According to r²SCAN+rVV10, the band of the C-C stretch of CH bonded to two C and Ru (mixed with the bend of CH bonded to two C and two Ru; the 2nd highest in wavenumber of 4 such; one mode per cell) at the reacting site after the step RuCp2 → C10H9Ru* + H* (RuCp2 dissociates at a C-H bond of a ring) on clean Ru(0001) (cell area 1.0 nm²) (remark: not checked against measurements; the product may have lower forms) has an infrared intensity (per cell, field normal to the surface) of 1.2 km/mol.

According to r²SCAN, Ge on Hf's site in HfC [Fm-3m] (rich limits set by the pure elements or spontaneous vacancies, ignoring other compounds) (remark: not checked against measurements) has a solution energy (Hf-rich, Ge from bulk Ge) of 6.08 eV and a solution energy (C-rich, Ge from bulk Ge) of 4.63 eV.